Simulation summary

[HSE06] GaAlAsSb (R3m), (11-20) surface, 8.4 Å film: theoretical lowest direct band-gap energy E_dir = 1.821 eV
[mBEEF] Al2Se3, slab model of the (110) surface, about 7 Å thick, with Te for the outermost Se: theoretical lowest direct band-gap energy E_dir = 2.540 eV